Calculated properties

| crystal | space group | functional | hull distance [meV/atom] | cohesive energy of the solid [eV/atom] | D_calc [g cm⁻³] | formation energy per atom including spin-orbit coupling [eV/atom] |
|---|---|---|---|---|---|---|
| Ac2GeBr2 | P-3m1, #164 | r2SCAN+rVV10 | 0.0 | 4.65 | 6.31 | -1.705 |